Calculated properties

[DFT-r2SCAN] HoCoC₂ [Amm2, #38]: ħω_ph at 50% of cumulative ρ(77 K) = 16 meV